Computed values

According to PET-OMAD-S+D3(BJ) (machine-learned potential), TlGaSeTe [P3m1] (remark: without LO-TO splitting) has a highest Γ-point phonon frequency of 278 cm-1.